{"formula": "Si at the Σ3 (111)[1-10] symmetric tilt grain boundary (coherent twin) in fcc Ir", "case": "substituting for Ir, 1.3 solute atoms per nm²", "xc": "PBEsol + SOC + Landauer transport", "remark": "the same calculation in r2SCAN missed its lab check on pure metals' clean boundaries; may not be converged", "specific resistance added to the clean boundary's [fΩ m²]": 0.104, "specific resistance [fΩ m²]": 0.241, "mean electron reflection probability [%]": 30.4, "Landauer conductance per area [×10¹⁵ S/m²]": 1.262}
{"formula": "InGaZnO4", "sg": "P2/m", "case": "Al on Ga's site next to Zn on Ga's site, Ga and Zn ordered in rows, charge 0, spin 1/2, about Cs symmetry, nucleus: Al with 5 O at 1.81 to 1.93 Å, part of the defect, 1.84 Å from the atom with the most spin", "xc": "PBEsol on HSE06 geometries", "remark": "the isotropic part lacks core polarization", "isotropic ²⁷Al hyperfine coupling a [MHz]": -16.0, "axial ²⁷Al hyperfine coupling b (A∥ = a + 2b) [MHz]": 0.60}